DFT results

When the Va_O^0 defect in NiRh2O6 (space group P4_2/mnm, No. 136) is calculated with r²SCAN, the change of the net moment by a vacancy is 1.79 μB. When the Va_Co^0 defect in Co2AlGe (space group Fm-3m, No. 225) is calculated with r²SCAN, the change of the net moment by a vacancy is -2.02 μB. When a neutral As vacancy in anorpiment (As2S3) (space group P-1) is calculated with r2SCAN+rVV10, the change of the net moment by a vacancy is 1 μB. When the Va_Ni^0 defect in TaNi13Pd2Al4 (space group P4/m, No. 83) is calculated with r²SCAN, the change of the net moment by a vacancy is -0.49 μB.